Simulation summary

ZrTi4C5 (space group I4/m) by DFT (PBEsol) -> intrinsic resistivity at 300 K 16.2 uOhm cm
wurtzite MgTe, -0.75% biaxial strain in the (0001) plane by DFT (r2SCAN) (remark: without LO-TO splitting) -> ω_max(Γ) 270 cm⁻¹
BaZrAs2 (space group P63/mmc) by hybrid DFT (HSE06) -> lowest zone-centre optic mode frequency (negative when imaginary) 59.30 cm⁻¹
TiNi2Cu (space group P4/mmm) by MACE-MPA-0 (machine-learned potential) -> formation enthalpy -0.28 eV atom⁻¹
AgCu2I4 (space group I-4) by PET-OMat-S (machine-learned potential) -> formation enthalpy -0.31 eV atom⁻¹
HfIn2Ga (space group I-4m2) by HISS -> second-order elastic constant C13 51.74 GPa, second-order elastic constant C33 167.8 GPa, second-order elastic constant C44 53.07 GPa, ν_VRH 0.261, polycrystalline longitudinal sound velocity 4.153 km/s, polycrystalline transverse sound velocity 2.361 km/s
Ga5P4Sb (space group Cm) by DFT (PBEsol) -> lowest zone-centre optic mode frequency (negative when imaginary) 55.00 cm⁻¹
PtB (space group P63/mmc) by hybrid DFT (HSE06) -> lowest zone-centre optic mode frequency (negative when imaginary) 99.87 cm⁻¹